| Formula | Symmetry | System | Functional | Remark | Result |
|---|---|---|---|---|---|
| (100) MoSi2Ti surface | #31 | 5.9-Å-thick slab | PBEsol | - | mean distance to the nearest neighbour 2.441 Å; distance between the film's outermost nuclei 4.131 Å; shortest distance between two atoms 2.406 Å |
| GeO8Si2Sn | #1 | - | r2SCAN+D3(BJ) | doubtful | hole mass (harmonic mean over directions) 3.284 m_e |
| rutile MgF2 | P42/mnm | (100) surface, 4.7 Å film | PBE | - | surface energy 0.7 J/m2 |
| (11-20) Cd4Te5Zn surface | #160 | 9.1-Å-thick slab | PBEsol | - | ionization energy 5.3 eV |